Q: What does HSE06 give for a Si-site vacancy close to the SiO2/Si0.25Ge0.75(001) interface with relaxed Si0.25Ge0.75 (0.2 Å into the amorphous SiO2 from interface 1, at a site bonded to 2 O + 2 Si) (remark: one site in one model; the defect moves or rebonds away from this site; includes a wider rearrangement of the stack; not converged with the cell's size; this method missed its lab check)?
A: The effective correlation energy U_eff at charge state -1 is -0.42 eV.

Task: estimate the BEEF-vdW + harmonic transition-state theory on rescaled rev-vdW-DF2 geometries and vibrations result for outdiffusion of oxygen at the NiAl(100) surface with Al termination (1.5 O atoms/nm², from its most stable site up to 2.15 Å deep to that on the surface) (remark: not checked against measurements; run without spin, though it may be magnetic).
Answer: log₁₀ rate constant (s⁻¹) at 200 °C 6.6, log₁₀ rate constant (s⁻¹) at 300 °C 7.8 and log₁₀ rate constant (s⁻¹) at 400 °C 8.6

Q: What does HSE06-D3(BJ)//r²SCAN+rVV10 give for the reaction O-H* + SnBr4 → O-SnBr3* + HBr (first ligand exchange) on a-InGaZnO4 (6.9 OH/nm²) (1.16 nm² cell) (remark: r2SCAN+rVV10 missed its lab check on barriers; a higher saddle may lie on the way; a lower path may exist; no saddle was found; one patch of a glass that a learned potential made; other bonds change too)?
A: The reaction barrier with respect to the adsorbed initial state is 1.34 eV and the overall barrier E_b (biggest climb from any state to a downstream state, up to and including desorption) is 1.34 eV.

Task: estimate the r²SCAN on HSE06 geometries result for the Mg–O complex (Mg_Al–O_N) in wurtzite aluminum nitride (P6_3mc) (charge +1, spin 1/2, about Cs symmetry, nucleus: N with 3 Al at 1.91 Å and 1 Mg at 2.21 Å, with the most spin) (remark: in a test radical the isotropic part was over 25% off the all-electron value).
Answer: a_iso(¹⁴N) 25.9 MHz and nitrogen-14 anisotropic hyperfine parameter (A∥ − a)/2 22.9 MHz

Task: estimate the HSE06 on r²SCAN geometries result for an In atom (bonded to 4 O; to 5 O without the defect; 2.48 Å from the defect) at an O vacancy (charge +2; the missing O was bonded to 3 In and 1 Ga; nearest metals In at 2.4 Å, In at 2.5 Å, Ga at 2.6 Å, In at 2.8 Å and Zn at 3.4 Å) in a-InGaZnO (In:Ga:Zn = 5:1:6) (remark: such values missed their lab check, which had only other elements; a learned potential made the glass).
Answer: C_Q(¹¹⁵In) -230 MHz

Task: estimate the RPBE//r²SCAN+rVV10 result for the reaction O-H* + CoCp2 → O-Co(C5H5)* + CpH (first ligand exchange) on monoclinic HfO2(-111) with hydroxyl coverages of 2.3 OH/nm² (terminal) and 2.3 OH/nm² (bridging) (1.31 nm² cell) (remark: not checked against measurements; its electronic state is in doubt).
Answer: reaction energy ΔE, separated reactants → separated products 1.27 eV and E_des of the gaseous product -0.02 eV

Q: What does transition-state theory on PBEsol with r²SCAN+rVV10's prefactor give for one Ta adatom at the triangular-microfaceted B step of the Re(0001) surface (remark: the same calculation in r2SCAN+rVV10 missed its lab check on barriers)?
A: The hopping rate per path for step descent at 25 °C is 9.4e-16 s⁻¹, the hopping rate per path for step descent at 100 °C is 3e-10 s⁻¹, the hopping rate per path for step descent at 250 °C is 0.00057 s⁻¹ and the hopping rate per path for step descent at 400 °C is 1.7 s⁻¹.

Q: What does HSE06 ΔSCF on r²SCAN+rVV10 geometries give for an O atom (in MoO2; bonded to Mo) of the adsorbed product of the step MoO2Cl* → MoO2* + Cl* (earlier: MoO2Cl2 dissociates at its bond to Cl) on bare Ge(100) in the p(2×2) buckled-dimer reconstruction (coverage 0.78 per nm²) (remark: its lab check passed, but had no case like this; the product may have lower forms; less sure, as electrons probably drifted into a level that the hole pulls down)?
A: The O 1s core ionization energy (relative to the vacuum level of the surface with no adsorbate, calibrated using one experimental peak) is 534.68 eV.

Task: estimate the HSE06 result for the Ga–vacancy complex (Ga_Hf–V_O) in HfZrO4 (HZO) (Pc) (on the O site with 2 Hf + 1 Zr neighbours at a mean 2.11 Å, net spin 1 μB at charge +2 and 0 μB at charge +1) (remark: such energies were too low in their lab check).
Answer: vertical transition energy for radiative electron capture, initial charge state +2 3.68 eV

Q: What does harmonic transition-state theory on RPBE//rev-vdW-DF2 give for the reaction Rh(CH2CHCHCH2)(Cp)* + H* → Rh(CH2CHCHCH2)* + CpH* on Rh(111) (remark: an adsorbate's ring lies on the surface, and has nearly left its metal; the saddle is only one stage's, and another may be higher; a lower path, on which other bonds change too, may exist; DFT didn't follow the whole path)?
A: The log10 of the site-normalized forward rate constant in s⁻¹ at unit coverages, 200 °C is -3.0, the log10 of the site-normalized forward rate constant in s⁻¹ at unit coverages, 300 °C is -0.3 and the log10 of the site-normalized forward rate constant in s⁻¹ at unit coverages, 400 °C is 1.6.

Task: estimate the RPBE//rev-vdW-DF2 result for the reaction Al(C2H5)(dmap)* → Al(dmap)* + C2H5* on Al/Cu-terminated η2-CuAl(001) (axes b < c < a) (dmap: 1-dimethylamino-2-propoxide).
Answer: E_TS − E_IS, with the adsorbed reactant as initial state 0.90 eV

Q: What does r²SCAN+rVV10 give for a zero-bias (short-circuit) capacitor with Ir(110) contacts on both faces of a P42/nmc HfO2(100) layer (8 cation planes thick, clamped to the polar phase's lattice, pseudocubic indices, fourfold axis in the plane along the polar phase's long axis, fcc Ir strained to fit the film, abrupt single-domain model) (remark: not checked against measurements)?
A: The out-of-plane electric field strength in the film is 0.2 MV/cm.